Computed values

We ran DFT (LDA) on a two-dimensional structure of monoclinic Mo2WSSe5 (Cm, no. 8) (number of layers: 2) (remark: doubtful) and found that its electron affinity is 4.38 eV.
When the (100) surface of GaAs (P42/mnm) (10.4 Å film) is calculated with DFT (LDA), the electron affinity is 4.29 eV. Experiment gives GaAs (F-43m) an electron affinity of 4 eV (single crystal, (100) face, photoemission yield spectroscopy).
When the (001) surface of AuAlS2 (C2/c) (14.6 Å film) is calculated with rev-vdW-DF2, the electron affinity is 4.30 eV.
We ran DFT-r2SCAN on a sheet of AlGeTe3 and found that its electron affinity is 3.93 eV.
When an orthorhombic indium aluminum phosphide In2AlP3(110) slab (Cmc2_1, no. 36) (thickness t = 8.0 Å) is calculated with DFT-PBEsol, the electron affinity is 3.78 eV.
We ran DFT-PBEsol on the (10-11) facet of Gadox (Gd2O2S) (thickness t = 11.8 Å) and found that its electron affinity is 1.65 eV.
We ran rev-vdW-DF2 on an orthorhombic cesium rubidium palladium selenide CsRbPdSe2(100) slab (Imm2, no. 44) (thickness t = 7.6 Å) and found that its electron affinity is 2.40 eV.
When a monoclinic Ba4GeBr4(010) slab (C2/m, no. 12) (thickness t = 9.5 Å) is calculated with GAM, the electron affinity is 2.29 eV.
We ran r2SCAN+D3(BJ) on a sheet of Y2CI2 (P-3m1) (2 layers) and found that its electron affinity is 4.51 eV.
When a slab cut parallel to the (100) plane of CdK2SiTe4 (approximately 13 Å thick, indexed in the ordered unit cell, with S on the outermost Te sites) is calculated with rVV10, the electron affinity is 3.66 eV.
We ran DFT-r2SCAN on an orthorhombic InAgSe2(100) slab (thickness t = 14.6 Å) and found that its electron affinity is 4.83 eV.
When the (11-20) surface of B2PSb (R3m) (6.9 Å film) is calculated with DFT-r2SCAN, the electron affinity is 4.69 eV.
When a trigonal rubidium lithium rhodium bromide Rb2LiRhBr6(10-10) slab (P-3m1, no. 164) (thickness t = 18.9 Å) is calculated with r2SCAN+rVV10, the electron affinity is 3.83 eV.
We ran TM on a two-dimensional structure of Pt2SSe3 (remark: doubtful) and found that its electron affinity is 4.50 eV.
When a rhombohedral strontium tin oxide SrSnO3(11-20) slab (R-3c, no. 167) (thickness t = 8.6 Å) is calculated with DFT-r2SCAN, the electron affinity is 4.44 eV.
We ran DFT-PBEsol on a monoclinic potassium thorium oxide K4ThO4(010) slab (C2/m, no. 12) (thickness t = 5.6 Å) and found that its electron affinity is 1.64 eV.
When a slab cut parallel to the (010) plane of Mn2GeO4 (about 14 Å thick, with cobalt in place of the outermost manganese) is calculated with DFT-r2SCAN, the electron affinity is 4.30 eV.
When a two-dimensional structure of monoclinic PbGe2Br6 (C2/m, no. 12) (1 layer thick) is calculated with DFT-HSE06, the electron affinity is 3.97 eV.
We ran DFT-HSE06 on a tetragonal potassium lithium chromium oxide KLiCrO4(100) slab (I-4, no. 82) (thickness t = 8.3 Å) and found that its electron affinity is 3.37 eV.
We ran DFT-PBEsol on an orthorhombic gadolinium lutetium oxide GdLuO3(001) slab (Pnma, no. 62) (thickness t = 8.4 Å) and found that its electron affinity is 2.80 eV.
When a FeGeO3 clinopyroxene(110) slab (C2/c, no. 15) (thickness t = 13.0 Å) is calculated with DFT-HSE06 (remark: doubtful), the electron affinity is 3.96 eV.
When a monoclinic Cd4S3Se(010) slab (C2/m, no. 12) (thickness t = 7.7 Å) is calculated with DFT-PBEsol, the electron affinity is 4.94 eV.
We ran r2SCAN+D3(BJ) on a sheet of Hf3TiS3Se5 (Pm) (1 layer) and found that its electron affinity is 5.41 eV.
When a sheet of Sc2Se3 (P-3m1) (1 layer) is calculated with DFT (LDA), the electron affinity is 5.04 eV.